r²SCAN gives NaHgSe in C2/m (+1% uniaxial strain along [001]) an electron effective mass of 0.36 electron masses.

rev-vdW-DF2 predicts that monoclinic C7H8Cl2O4 in C2 has an electron effective mass of 5.25 electron masses.